Simulation summary

AuCl2K (010) surface [C2/m], 14.8 Å thick layer; DFT (LDA); ionization energy 5.92 eV
K2NiF4-type calcium orthosilicate (100) surface [I4/mmm], 7.1 Å film; PBEsol+D3(BJ); ionization energy 4.08 eV
monoclinic scandium orthoniobate (ScNbO$_{4}$) [C2/m], (110) surface plane, 11.1 Å film; hybrid DFT (HSE06); ionization energy 7.99 eV
rubidium magnesium silver telluride RbMgAgTe$_{2}$, thin (100)-oriented layer, about 9 Å thick, with Se for the outermost Te; GAM; ionization energy 3.87 eV
orthorhombic ordered Hg$_{0.5}$Zn$_{0.5}$S (100) surface [Pna2$_{1}$], 10.2 Å film; DFT (r2SCAN); ionization energy 6.01 eV
monoclinic InHBr (010) surface [C2/m], 13.1 Å film; optB88-vdW; ionization energy 5.60 eV
rhombohedral ordered In$_{0.6}$Al$_{0.4}$Sb (11-20) surface [R3m], 9.0 Å film; optB86b-vdW; ionization energy 4.85 eV
Rb2PdSSe [Imm2], (100) surface, 3.7 Å film; DFT (PBEsol); ionization energy 3.64 eV
monoclinic rubidium sodium manganese oxide Rb$_{2}$NaMnO$_{4}$ (010) surface [P2$_{1}$/m], 8.9 Å film; DFT (r2SCAN); ionization energy 4.07 eV
orthorhombic indium vanadium oxide In$_{2}$VO$_{5}$ (001) surface [Cmcm], 15.4 Å film; hybrid DFT (HSE06); ionization energy 6.82 eV
BeTl$_{2}$SiTe$_{4}$, thin (100)-oriented layer, about 8 Å thick (on the ordered crystal's own axes), with Se for the outermost Te; DFT (r2SCAN); ionization energy 5.87 eV
potassium gold bromide KAuBr$_{3}$, thin (100)-oriented layer, about 11 Å thick (on the ordered crystal's own axes), with Cl for the outermost Br; DFT (r2SCAN); ionization energy 5.49 eV
WMoS3Se, sheet; PBE0@PBE (remark: doubtful); ionization energy 6.44 eV
monoclinic Hf$_{2}$PtS$_{3}$Se$_{3}$ [Cm], freestanding sheet, 1 layer; MS1; ionization energy 5.81 eV
orthorhombic strontium tin sulfide SrSnS$_{2}$ (010) surface [Pmn2$_{1}$], 11.8 Å film; MS-B86bl; ionization energy 2.56 eV
rhombohedral InSbSnS (11-20) surface [R3m], 4.8 Å film; r²SCAN+rVV10; ionization energy 5.18 eV
trigonal cesium rhodium selenide CsRhSe$_{2}$ (11-20) surface [P-3m1], 5.8 Å film; HISS; ionization energy 3.69 eV
monoclinic RhClI$_{2}$ [C2/m], freestanding sheet, 2 layers; DFT (LDA); ionization energy 5.60 eV
SrPO3F [P21/c], (001) surface, 6.9 Å film; DFT (r2SCAN); ionization energy 7.19 eV
ZrS$_{2}$Br$_{2}$, chlorine at the bromine position (Cl$_{Br}$) in a sheet, 3.57% Cl; TASK (remark: doubtful: the result may have an error that comes from the set-up or the analysis); ionization energy 6.51 eV
Cs2Li3At5 [C2/m], (010) surface, 9.6 Å film; TASK; ionization energy 5.74 eV
NaSrBi intermetallic, thin (10-10)-oriented layer, about 7 Å thick (on the ordered crystal's own axes), with Ba for the outermost Sr; PBEsol+D3(BJ); ionization energy 2.82 eV
monoclinic lithium yttrium iodide LiYI$_{4}$ [P2/m], freestanding sheet, 1 layer; mTASK; ionization energy 6.84 eV
Sn$_{2}$PtS$_{5}$Se, neutral sulfur vacancy (V$_{S}$) (site 3 of 5) in a sheet, 27-atom cell; DFT (r2SCAN) (remark: doubtful); ionization energy 5.66 eV